r2SCAN predicts that interstitial N at the core of the basal 90° Shockley partial dislocation with C core atoms in silicon carbide in P6₃mc (4H polytype, Burgers vector 1/3⟨1-100⟩, line along ⟨11-20⟩, glide plane (0001), core structure: glide set, with the single-period reconstruction, one defect per 12.3 Å of line) (remark: this method missed its lab check in Si; the core shifts or is rebuilt, so it depends on the defects' spacing) has an E_b to the dislocation (E_b > 0 attractive), E_F − E_VBM = 0.51 eV of 6.72 eV and an E_b to the dislocation (E_b > 0 attractive), E_F − E_VBM = 2.07 eV of 5.36 eV.
r2SCAN predicts that F_i at the Frank partial (vacancy type) in silicon in Fd3̄m (Burgers vector 1/3⟨111⟩, line along ⟨110⟩, fault plane (111), core structure: 5/7 ring, with every atom fourfold, one defect per 15.4 Å of line) (remark: this method missed its lab check) has a binding energy to the dislocation in charge state +1 (positive = attractive) of 1.21 eV and a binding energy to the dislocation in charge state -1 (positive = attractive) of 1.32 eV.
dielectric-dependent r²SCAN hybrid on r²SCAN geometries gives gold on the gallium sublattice at the As-core 90° Shockley partial dislocation in gallium arsenide in F4̄3m (Burgers vector 1/6⟨112⟩, line along ⟨110⟩, glide plane (111), core structure: glide set, with the double-period reconstruction, one defect per 16.0 Å of line) (remark: the same calculation in r2SCAN missed its lab check in Si; includes the potential of a charged line, which depends on the cell) a binding energy to the dislocation (positive = attractive) for a mid-gap Fermi level, charge state -2 at the core and -1 in the bulk of 1.27 eV.
HSE06 on r²SCAN geometries predicts that tin on the indium sublattice at the P-core 90° Shockley partial dislocation in indium phosphide in F4̄3m (Burgers vector 1/6⟨112⟩, line along ⟨110⟩, glide plane (111), core structure: glide set, with the double-period reconstruction, one defect per 16.7 Å of line) (remark: the same calculation in r2SCAN missed its lab check in Si; only the best place tried, as it's hardly bound or is repelled; includes the potential of a charged line, which depends on the cell) has a binding energy to the dislocation in charge state +1 (positive = attractive) of -0.01 eV.
r2SCAN predicts that Te_P at the Ga-core Lomer edge dislocation in gallium phosphide in F4̄3m (Burgers vector 1/2⟨110⟩, line along ⟨110⟩, glide plane (001), core structure: 5/7 ring, one defect per 15.4 Å of line) (remark: this method missed its lab check in Si; includes the potential of a charged line, which depends on the cell; the crystal between the cell's cores is strongly sheared) has an E_b to the dislocation (E_b > 0 attractive), E_F − E_VBM = 0.34 eV of 1.30 eV and an E_b to the dislocation (E_b > 0 attractive), E_F − E_VBM = 1.14 eV of 1.30 eV.